Computed values

At the MACE-MPA-0 (machine-learned potential) level, gamma-CuTi-type TiAg (+1.2% [100]/[001] shear strain) (remark: without LO-TO splitting) shows a maximum zone-center phonon frequency (no LO-TO splitting) of 281 cm^-1.
According to r2SCAN, K2HgTe (space group Fm-3m, No. 225) has a lowest ω_opt(Γ) (< 0 if imaginary) of 40.53 cm^-1.